Calculated properties

Zr5ScFe4Cu2 in I4/mmm by GGA-PBEsol → E_mix (ref. Sc₃Fe₂Cu and Zr₃Fe₂Cu, both P4/mmm) -5.798 meV per atom
ZrSc5Fe4Cu2 in I4/mmm by r²SCAN → E_mix (ref. Sc₃Fe₂Cu and Zr₃Fe₂Cu, both P4/mmm) -40.67 meV per atom
Zr₂ScFe₂Cu in I4mm by r²SCAN → E_mix (ref. Sc₃Fe₂Cu and Zr₃Fe₂Cu, both P4/mmm) -21.50 meV per atom